First-principles data

ordered Cd0.75Hg0.25Te (P3m1) by r2SCAN → lowest optical phonon at the zone centre (negative if imaginary) 19.78 cm⁻¹
ScAl3C3 (P63/mmc) by CHGNet 0.3.0 (machine-learned potential) → lowest optical phonon at the zone centre (negative if imaginary) 57.27 cm⁻¹
ordered W0.5Mo0.5Se2, 2D form by PBE+U → lowest optical phonon at the zone centre (negative if imaginary) 96.06 cm⁻¹
cubic Hf3N4 (I-43d) by PBEsol → lowest optical phonon at the zone centre (negative if imaginary) 102.6 cm⁻¹
GeS2, 2D form, in-plane strain: +1.6%, biaxial by PBE → lowest optical phonon at the zone centre (negative if imaginary) 123.7 cm⁻¹
TaGe2 (I4/mmm) by r2SCAN (remark: doubtful: differences from other cells or methods may come from unequal k-meshes, smearings or other settings) → lowest optical phonon at the zone centre (negative if imaginary) 163.7 cm⁻¹
WO3 (Pm-3m), +1.5% biaxial strain in the (001) plane, other dimensions held by PBE → lowest optical phonon at the zone centre (negative if imaginary) -366.1 cm⁻¹
ordered KAgSe0.5Te0.5 (P4mm), +0.8% uniaxial strain parallel to [001] by PET-OMat-S+D3(BJ) (machine-learned potential) → lowest optical phonon at the zone centre (negative if imaginary) 34.87 cm⁻¹
ZnGe2O5 (Cmcm) by SevenNet-l3i5 (machine-learned potential) → lowest optical phonon at the zone centre (negative if imaginary) 92.51 cm⁻¹
WTiIr2Co4 (Amm2) by PET-OMat-S (machine-learned potential) → lowest optical phonon at the zone centre (negative if imaginary) 103.0 cm⁻¹
CuAu-ordered In0.5Ga0.5Sb, +1% (001) biaxial strain by PET-OMAD-S+D3(BJ) (machine-learned potential) → lowest optical phonon at the zone centre (negative if imaginary) 39.05 cm⁻¹
antifluorite K2O by PBEsol → lowest optical phonon at the zone centre (negative if imaginary) 155.7 cm⁻¹, mean electronic relative permittivity 3.204, long-wavelength refractive index (mean over directions) 1.790, birefringence (extraordinary less ordinary index) 0.000
KLaTi2O6 (Amm2), +1% (001) biaxial strain by PET-OMAD-S (machine-learned potential) → lowest optical phonon at the zone centre (negative if imaginary) -107.5 cm⁻¹
ordered W0.5Mo0.5 (Cmmm) by PBEsol → lowest optical phonon at the zone centre (negative if imaginary) 143.5 cm⁻¹
ordered Hf0.25Zr0.25Ti0.5N (Pmmm), -0.8% (010) biaxial strain by r2SCAN → lowest optical phonon at the zone centre (negative if imaginary) 122.0 cm⁻¹
GeSi3 (P2/m) by SevenNet-0 (machine-learned potential) → lowest optical phonon at the zone centre (negative if imaginary) 100.2 cm⁻¹